AgBSiO₄ (space group I4̄)
functional: r2SCAN+rVV10
remark: doubtful: it includes the strain energy of another functional's geometry
formation energy: -2.28 eV/atom

Cd₂HgZnSe₄ (space group P3m1)
functional: BLYP
formation energy: -0.63 eV/atom